We ran r2SCAN molecular dynamics on a recoiling O atom in silica (α-quartz structure, PKA coordinated by 2 Si, 180-atom supercell, T = 0 K, recoil direction ~3° from [11-20] and 22° from the direction to a bonded neighbor, impact parameter 0.3 Å to the O atom 4.9 Å ahead, single trajectory at a PKA energy of 39.1 eV) and found that its number of surviving O vacancies is 0.00, its number of surviving Si vacancies is 0.00, its number of displaced atoms remaining (interstitial, off-site or antisite) is 3, its number of atoms that replaced another atom of the same element is 0.00 and its distance between the initial and final positions of the primary knock-on atom (PKA) is 3.6 Å.